With PBEsol+DMFT, we obtain for MgPt4Pd4 [I4/mmm] a computed E_gap of 0.00 eV.
With SCAN+rVV10, we obtain for a (010)-oriented surface of ordered Rb0.5K0.5C [Pnma] (14.3 Å thick) a computed E_gap of 3.11 eV.
With HSEsol+SOC, we obtain for a (010)-oriented surface of Ga2Ta4N [Pbam] (14.7 Å thick) a computed E_gap of 0.00 eV.
Calculations on a (010)-oriented surface of RhIrLa2Mg4 [Amm2] (10.4 Å thick) with HSE06 yield a computed E_gap of 0.00 eV.